Within PET-OMat-S (machine-learned potential), Nb4Ni3 (P6/mmm) (on the lattice of Nb4Au3) is found to have a single-crystal elastic constant C44 of 48.95 GPa, a Poisson's ratio ν_H in the Hill approximation of 0.259, a longitudinal wave velocity of the polycrystalline aggregate of 4.783 km s⁻¹, a transverse elastic wave velocity in the polycrystal of 2.728 km s⁻¹ and an elastic-constant Debye temperature T_D of 343.2 K.